Simulation summary

Compound, Symmetry, Case, Functional, Remark, Result, experimental value
ZrNbN2, P4/mmm, -, LDA, -, DOS near EF (about ±0.2 eV) 0.442 states/eV per atom, -
A15 Mo3Al, Pm-3n, -1.2% biaxial strain in the (001) plane, GGA-PBE, -, DOS near EF (about ±0.2 eV) 0.424 states/eV per atom, -
RhPt, R-3m, -, vdW-DF-C09, -, DOS near EF (about ±0.2 eV) 1.682 states/eV per atom; avg. Fermi velocity vF 4.281 10⁵ m/s, -
ordered Mo₀.₈₇₅W₀.₁₂₅, Im3̄m, under uniaxial strain of -1% in the [001] direction, GGA-PBEsol, doubtful, DOS near EF (about ±0.2 eV) 0.553 states/eV per atom, -
Sn₃WS₄Se₄, -, atomically thin sheet, LDA, -, DOS near EF (about ±0.2 eV) 0.349 states/eV per atom, -
W₃Ni₂Al₄, C222, -, GGA-PBE, -, DOS near EF (about ±0.2 eV) 0.740 states/eV per atom, -
ordered In₀.₅Al₀.₅BAs₂, R3m, -, LAK, -, DOS near EF (about ±0.2 eV) 0.026 states/eV per atom, -
ZrNiSi₂, P4/mmm, using the TiNiSi₂ cell parameters, WC, -, DOS near EF (about ±0.2 eV) 0.390 states/eV per atom; avg. Fermi velocity vF 5.322 10⁵ m/s; largest single-site spin moment (m_max) 0.000 μB, -
HfSnSe₄, Cmmm, -, GGA-PBE, -, DOS near EF (about ±0.2 eV) 0.172 states/eV per atom, -
D03 triiron aluminide, -, -, WC, -, DOS near EF (about ±0.2 eV) 0.891 states/eV per atom; avg. Fermi velocity vF 2.492 10⁵ m/s; spin polarisation in the vicinity of the Fermi level -43.52 %; largest single-site spin moment (m_max) 2.359 μB, "ordered moment 2.14 μB (ordered bcc, for Fe, Fe site with eight Fe neighbours)"
Co₃NiSiPb, P3m1, -, GGA-PBEsol, -, DOS near EF (about ±0.2 eV) 1.198 states/eV per atom; spin polarisation in the vicinity of the Fermi level -45.03 %; largest single-site spin moment (m_max) 0.882 μB, -
Mo2ReS5Se, -, sheet, GGA-PBE, doubtful, DOS near EF (about ±0.2 eV) 0.462 states/eV per atom, -